DFT results

r²SCAN predicts that Co on Al's site in Al (Fm-3m) (remark: not checked against measurements) has a solution energy of Co relative to bulk Co of -0.46 eV.

rev-vdW-DF2 on r²SCAN+rVV10 geometries gives one HCl molecule in amorphous GeSe2 (at one cell's lowest site, centred 1.82 Å from the nearest atom of the undisturbed glass, closest contact H to Se 2.30 Å) (remark: not checked against measurements; a learned potential made the glass; counted from a lower form of the glass) a ΔE$_{sol}$ (free gas → dissolved state, negative if exothermic) of -0.44 eV.